Calculated properties

HSE06 hybrid DFT run on Nb6Mo5Ru (Immm), (001) surface, 6.8 Å film finished: theoretical band gap = 0.00 eV